## β-Ga2O3 [C2/m], (100) surface, 17.9 Å film
HSE06@PBE results
theoretical band gap: 4.01 eV
experiment: bulk Ga2O3 (β, C2/m): optical gap 4.7 eV (single crystal, (100) face, UV transmission)